DFT results

Compound & Space group & System & Theory & Calculated lowest direct bandgap [eV] \\
\hline
PbSrTe$_{2}$ & R-3m, rhombohedral & (11-20)-oriented surface, 7.1 Å film & DFT-PBE & 0.587 \\